According to PBEsol, ZrO₂:Bi (Pca2₁, 6.25% cation-site substitution, 1.56% of O sites vacant for charge balance) (stress-free, Zr₃₀Bi₂O₆₃ SQS supercell, one configuration) has an εr^S (static, mean) of 27.4, a static dielectric constant along the long a axis at fixed strain of 23.6, a clamped static relative permittivity along b of 29.1 and a static dielectric constant along the polar c axis at fixed strain of 29.4.
According to ωB97X-D3(BJ), gaseous AsH2(NMe2)⁻ (doublet, anion of: (dimethylamino)arsine) (remark: the ion is at best metastable) has a Hirshfeld partial charge on arsenic of -0.30 e, a q_Hirshfeld of each terminal H on the central As of -0.06 e, a Hirshfeld charge on the NMe2 ligand of -0.57 e, an integrated spin density on the As atom (Hirshfeld partitioning) of 0.62, a Hirshfeld ρs per terminal H at the central As of 0.02 and a spin population (Hirshfeld) on N(CH3)2 of 0.34.